Simulation summary

We ran r2SCAN on Ge2PN3 (space group P21) (remark: doubtful) and found that its mean nearest-neighbour distance of P is 1.688 Å.